With GGA-PBEsol, we obtain for MnKF₃(001) surface (space group P2₁/m, no. 11) (slab thickness = 8.8 Å) (remark: not the ground state) an E_vac − E_CBM of 2.45 eV.
With PET-OMAD-S (machine-learned potential), we obtain for a neutral Ga vacancy in MgV2Ga4 (space group I4/mmm) (28-atom cell, from the pure elements) a defect formation enthalpy ΔHf of 1.54 eV.
Calculations on Co2Fe2PdPtNi2 (space group P2/m) with HSE yield a density of electronic states g(E) within roughly 0.4 eV on either side of the Fermi level of 0.348 states/eV per atom, a spin polarization near EF of -46.13 % and a maximum site-projected spin moment of 3.411 μB.
With HSE, we obtain for the (10-10) surface of Ti5Ru (space group P63/mmc) (9.4 Å film) an electron work function of 3.82 eV.
With r2SCAN-L, we obtain for Pd replacing Nb (Pd_Nb) in Cr3Si-type RhNb₃ (1/24 substitution) (remark: doubtful: it includes the strain energy of another functional's geometry) a substitutional energy of 0.25 eV.
Calculations on the (010) surface of BaMnF4 (space group Cmc21) (15.1 Å film) with HSE (remark: not the ground state) yield a maximum site-projected spin moment of 4.415 μB.
Calculations on a neutral V-on-Ti antisite (site 1 of 3) in Hf2Ti3VN6 (space group Pm) (24-atom cell) with HSE (remark: doubtful) yield a net spin magnetic moment per cell of 3.961 μB and a maximum site-projected spin moment of 2.175 μB.
Calculations on Zn replacing Al (Zn_Al) in CsCl-type AlNi (25% Zn doping) with r²SCAN yield a length of lattice vector a of 2.860 angstrom, an average distance from the dopant site to its 8 nearest neighbors of 2.477 angstrom and a per-atom volume change ΔV/V0 of -0.065 %.
Calculations on Pb replacing Sn (Pb_Sn) in SnIn₄ (space group C2/m, no. 12) (1/6 substitution) with r²SCAN yield a substitutional energy of 0.09 eV.
With r²SCAN, we obtain for NiPt₄Co₃(100) surface (space group I4/mmm, no. 139) (slab thickness = 5.7 Å) a surface energy per unit area of 2.19 J m⁻².
With r2SCAN+SOC, we obtain for a neutral Nb antisite on the Co site (Nb_Co) in CoNb₃ (space group Pm3̄n, no. 223) (calculated in a cell of 32 atoms) a density of electronic states g(E) within roughly 0.4 eV on either side of the Fermi level of 0.917 states/eV per atom.
Calculations on ZrZnAg₂Se₄ (space group Fmm2, no. 42) with HSE yield a calculated band gap of 1.85 eV.
Calculations on TiWRu3Ni3 (space group P-4m2) with r²SCAN yield a length of lattice vector a of 3.721 angstrom, a c of 7.424 angstrom, a density of 11.49 g/cm3, an average nearest-neighbor distance of 2.591 angstrom and a mean Ni–neighbor distance (12 nearest neighbors) of 2.619 angstrom.
Calculations on Zn₃CdTe₄ (space group Cm, no. 8) with r2SCAN+D4 yield a calculated band gap of 1.45 eV.
With HSE, we obtain for La replacing Sc (La_Sc) in 2H-CuScO₂ (1/8 substitution) a calculated largest energy gap near the Fermi level of 3.520 eV and a calculated HOMO-LUMO gap of 3.520 eV. When undoped CuScO2 (phase not stated) is measured, the optical gap is 3.3 eV.
With PET-OMat-S (machine-learned potential), we obtain for Pt₄Mg₈YCaSr₂ (space group Cm, no. 8) an aggregate shear-wave velocity VS of 1.988 km/s and a Debye temperature from elastic constants of 230.2 K.